DFT results

When Pb5 Se6 Zn1 in C2/m, #12 (+3% uniaxial strain along [001]) is calculated with GW (G0W0@HSE06), the computed smallest direct gap is 1.118 eV. When InGaCl6 in C2 (on the lattice of InAlCl6) is calculated with RS-DDH, the computed smallest direct gap is 6.414 eV.